Computed values

According to ωB97M-V//ωB97X-D3(BJ), gaseous ZnCl(OCH2CF3) (name: chloro(2,2,2-trifluoroethoxo)zinc) has a Zn 4s character of the excess-electron orbital in the relaxed anion of 59 %, a Cl 3p character of the excess-electron orbital in the relaxed anion of 11 %, an O 2p character of the excess-electron orbital in the relaxed anion of 6 %, an added-electron orbital character not attributable to occupied free-atom shells (geometry-optimized anion) of 19 % and a √⟨r²⟩ of the excess-electron orbital at the anion's equilibrium structure of 2.0 Å.
At the ωB97M-V//ωB97X-D3(BJ) level, gaseous ZnMe(NEt2) (name: (diethylamido)(methyl)zinc) (remark: the ion is at best metastable) shows a Zn 4s character of the excess-electron orbital in the relaxed anion of 40 %, a C 2p character of the excess-electron orbital in the relaxed anion of 9 %, a C 2s character of the excess-electron orbital in the relaxed anion of 5 %, a N 2p character of the excess-electron orbital in the relaxed anion of 5 %, an added-electron orbital character not attributable to occupied free-atom shells (geometry-optimized anion) of 36 % and a √⟨r²⟩ of the excess-electron orbital at the anion's equilibrium structure of 2.5 Å.
At the ωB97M-V//ωB97X-D3(BJ) level, gaseous Zn(NEtMe) (name: (ethylmethylamido)zinc) shows a Zn 4s character of the excess-electron orbital in the relaxed anion of 66 %, a N 2p character of the excess-electron orbital in the relaxed anion of 12 %, a N 2s character of the excess-electron orbital in the relaxed anion of 6 %, an added-electron orbital character not attributable to occupied free-atom shells (geometry-optimized anion) of 11 % and a √⟨r²⟩ of the excess-electron orbital at the anion's equilibrium structure of 2.1 Å.
According to ωB97M-V//ωB97X-D3(BJ), gaseous ZnH(tBu) (name: (tert-butyl)hydridozinc) (remark: the ion is at best metastable) has a Zn 4s character of the excess-electron orbital in the relaxed anion of 29 %, a H 1s character of the excess-electron orbital in the relaxed anion of 13 %, a C 2p character of the excess-electron orbital in the relaxed anion of 8 %, an added-electron orbital character not attributable to occupied free-atom shells (geometry-optimized anion) of 46 % and a √⟨r²⟩ of the excess-electron orbital at the anion's equilibrium structure of 2.6 Å.